DFT results

- Y4SeS7 (P1): r2SCAN meta-GGA transverse speed of sound in a polycrystal 2.839 km/s, elastic Debye temperature 330.6 K